Within PBEsol+DMFT, AgCo4MnSe8 (F-43m) is found to have a largest paramagnetic-state d-shell local moment at long times of 4.044 μ_B and a largest instantaneous d-shell moment m_inst of 4.142 μ_B. Within PBEsol+DMFT, Ba2SrFe3O9 (P-3m1) is found to have a largest paramagnetic-state d-shell local moment at long times of 3.820 μ_B and a largest instantaneous d-shell moment m_inst of 3.974 μ_B. Fe6Co2MnNi (P4mm) (P4mm order with 14% unlike pairs) was studied in PBEsol+DMFT, where its largest paramagnetic-state d-shell local moment at long times equals 2.315 μ_B and its largest instantaneous d-shell moment m_inst equals 2.618 μ_B. the Co-Ag compound Co4Ag3 (R-3m) (ε = +1.5% along [11-20], all other strain components zero) was studied in PBEsol+DMFT, where its largest paramagnetic-state d-shell local moment at long times equals 1.202 μ_B, its largest instantaneous d-shell moment m_inst equals 1.754 μ_B and its quasiparticle mass enhancement equals 3.325. Cu2MnSiS3Se (Cm) (at 2.5 GPa) was studied in PBEsol+DMFT, where its largest paramagnetic-state d-shell local moment at long times equals 4.778 μ_B and its largest instantaneous d-shell moment m_inst equals 4.801 μ_B. Within PBEsol+DMFT, NaLaRuH6 (F-43m) is found to have a largest paramagnetic-state d-shell local moment at long times of 0.000 μ_B and a largest instantaneous d-shell moment m_inst of 1.286 μ_B. Within PBEsol+DMFT, the Mn-Pd compound MnPd (P4/mmm) (under 3 GPa pressure) (remark: not the ground state) is found to have a largest paramagnetic-state d-shell local moment at long times of 3.907 μ_B and a largest instantaneous d-shell moment m_inst of 3.997 μ_B. Within PBEsol+DMFT, Zr4Ti2BSb2 (Amm2) is found to have a largest paramagnetic-state d-shell local moment at long times of 0.097 μ_B, a largest instantaneous d-shell moment m_inst of 1.616 μ_B and a quasiparticle mass enhancement of 1.077. Within PBEsol+DMFT, the Hf-Mn-Co-Rh compound HfMnCoRh (F-43m) is found to have a largest paramagnetic-state d-shell local moment at long times of 3.835 μ_B and a largest instantaneous d-shell moment m_inst of 3.947 μ_B. Within PBEsol+DMFT, VNiSi (Pnma) (-1.2% uniaxial strain along [001]) is found to have a largest paramagnetic-state d-shell local moment at long times of 0.361 μ_B, a largest instantaneous d-shell moment m_inst of 1.928 μ_B and a quasiparticle mass enhancement of 1.371. Within PBEsol+DMFT, the strontium manganese iron oxide Sr3MnFeO7 (I4mm) is found to have a largest paramagnetic-state d-shell local moment at long times of 3.517 μ_B and a largest instantaneous d-shell moment m_inst of 3.708 μ_B. the tantalum molybdenum sulfide TaMo2S4 (C2/m) was studied in PBEsol+DMFT, where its largest paramagnetic-state d-shell local moment at long times equals 0.106 μ_B, its largest instantaneous d-shell moment m_inst equals 1.715 μ_B and its quasiparticle mass enhancement equals 1.081. Within PBEsol+DMFT, manganese distannide (I4/mcm) (+1.6% strain applied along the [001] axis) is found to have a largest paramagnetic-state d-shell local moment at long times of 2.231 μ_B and a largest instantaneous d-shell moment m_inst of 2.788 μ_B. Within PBEsol+DMFT, the hafnium vanadium sulfide Hf2VS6 (R-3) (-1.5% (0001) biaxial strain) is found to have a largest paramagnetic-state d-shell local moment at long times of 0.991 μ_B, a largest instantaneous d-shell moment m_inst of 1.904 μ_B and a quasiparticle mass enhancement of 1.833. the cesium manganese fluoride Cs2MnF5 (P4/mmm) (+0.5% (001) biaxial strain) was studied in PBEsol+DMFT (remark: not the ground state), where its largest paramagnetic-state d-shell local moment at long times equals 3.918 μ_B and its largest instantaneous d-shell moment m_inst equals 3.969 μ_B. the nickel chromium tin oxide NiCr2SnO6 (R3) was studied in PBEsol+DMFT, where its largest paramagnetic-state d-shell local moment at long times equals 2.932 μ_B and its largest instantaneous d-shell moment m_inst equals 3.065 μ_B.